With r2SCAN+DMFT at 600 K, paramagnetic, we obtain for quadruple perovskite YCu3Cr4O12 (double counting: following, kelvin: 600) a gap in the paramagnetic DMFT spectral function of 0.0 eV, a largest screened local moment along one axis from paramagnetic DMFT of 2.21 μB and a largest equal-time local moment ⟨m_z²⟩^(1/2) from dynamical mean-field theory (DMFT) of 2.58 μB.